DFT results

Task: estimate the r2SCAN+rVV10 result for the reaction Si-C + H2O → Si-OH + H-C of one molecule with one Si-C bond in amorphous SiOCN with 11 at.% H (Si40O40N18C10H14 model) (at one 1.98 Å bond picked for a low transition state and for a low product, with the attacked Si bonded to 2 O, 1 N and 1 C, and the leaving C to 2 H and 2 Si at angles of 97°, 109° and 140° to the bond) (remark: the glass is a bond-switching model).
Answer: ΔZPE of the pre-reaction complex (vs. free molecule + bare glass) 0.11 eV, change in zero-point energy from the isolated gas molecule and empty glass to the transition state 0.03 eV and zero-point energy correction to the reaction energy (relative to the free gas and the empty glass) 0.14 eV

Q: What does r2SCAN+rVV10 give for the reaction Si-O + HCl → Si-Cl + H-O of one molecule with one Si-O bond in p-OSG (SiCOH) with 2 CH3 per 3 Si (cell composition Si27C18O45H54) (single site chosen for low product energy, bond length: 1.63 Å, attacked Si coordination: 3 O + 1 C, leaving O coordination: 2 Si, bond angle at that O: 151°) (remark: the glass is a bond-switching model)?
A: The ΔZPE of the pre-reaction complex (vs. free molecule + bare glass) is 0.05 eV and the zero-point energy correction to the reaction energy (relative to the free gas and the empty glass) is 0.13 eV.